First-principles data

A (010)-oriented slab of In₅P₂Sb₃ (film thickness ~9 Å, plane indexed on the ordered lattice) was studied in DFT (PBEsol), where its mean density of states in a window of roughly ±0.2 eV centred on EF equals 0.599 states/eV per atom. SrCuMnSe₃(110) [Cmcm] (11.2 Å slab) was studied in hybrid DFT (HSE06), where its mean density of states in a window of roughly ±0.2 eV centred on EF equals 0.196 states/eV per atom, its spin polarisation in the vicinity of the Fermi level equals 99.66 % and its largest atomic spin magnetic moment equals 4.447 μ_B. The (010) surface of CoPt5 [Cmmm] (11.6 Å film) was studied in HSE03, where its mean density of states in a window of roughly ±0.2 eV centred on EF equals 0.692 states/eV per atom, its spin polarisation in the vicinity of the Fermi level equals -0.73 % and its largest atomic spin magnetic moment equals 2.553 μ_B. Within BEEF-vdW, La₂NiGa₆(111) [Fm-3m] (15.3 Å slab) is found to have a mean density of states in a window of roughly ±0.2 eV centred on EF of 0.433 states/eV per atom. AgSnBi [I4mm] was studied in HISS, where its mean density of states in a window of roughly ±0.2 eV centred on EF equals 0.321 states/eV per atom and its mean carrier speed at the Fermi energy equals 11.59 10⁵ m/s. η-Ti₃N₂(11-20) (6.0 Å slab) was studied in DFT (r2SCAN), where its mean density of states in a window of roughly ±0.2 eV centred on EF equals 0.750 states/eV per atom. Within r²SCAN+rVV10, MgHf4Zn [P4/mmm] is found to have a mean density of states in a window of roughly ±0.2 eV centred on EF of 0.649 states/eV per atom. Within hybrid DFT (HSE06), the (10-11) surface of AuAg4 [R-3m] (7.4 Å film) is found to have a mean density of states in a window of roughly ±0.2 eV centred on EF of 0.232 states/eV per atom. NbIrB₃(001) [Cmcm] (9.5 Å slab) was studied in mBEEF, where its mean density of states in a window of roughly ±0.2 eV centred on EF equals 0.218 states/eV per atom. Within DFT (PBEsol), Sc₄SiPS₂ [I-4m2] is found to have a mean density of states in a window of roughly ±0.2 eV centred on EF of 0.238 states/eV per atom, a Hill-averaged shear modulus GH of 66.48 GPa, a VRH Young's modulus of 163.1 GPa, a stiffness matrix element C11 of 240.3 GPa, a stiffness matrix element C12 of 30.79 GPa and a stiffness matrix element C13 of 31.01 GPa. Hf₃ZrPd₂ [P4mm] was studied in SCAN+rVV10, where its mean density of states in a window of roughly ±0.2 eV centred on EF equals 0.623 states/eV per atom. Sr₂Au₂Al(100) [Fdd2] (10.8 Å slab) was studied in DFT (PBEsol), where its mean density of states in a window of roughly ±0.2 eV centred on EF equals 0.507 states/eV per atom. TiNb₄C₄(001) [I4/m] (4.4 Å slab) was studied in vdW-DF3-opt1, where its mean density of states in a window of roughly ±0.2 eV centred on EF equals 0.551 states/eV per atom. Within DFT (LDA), the (111) surface of V [Im-3m] (12.0 Å film) is found to have a mean density of states in a window of roughly ±0.2 eV centred on EF of 1.645 states/eV per atom. Within DFT (r2SCAN), a (001) film of Au2SnBi (about 8 Å thick ({10-10} on the underlying hexagonal axes)) is found to have a mean density of states in a window of roughly ±0.2 eV centred on EF of 0.363 states/eV per atom. BaRh₂Sb [R-3m] was studied in OFR2, where its mean density of states in a window of roughly ±0.2 eV centred on EF equals 0.434 states/eV per atom and its mean carrier speed at the Fermi energy equals 4.039 10⁵ m/s.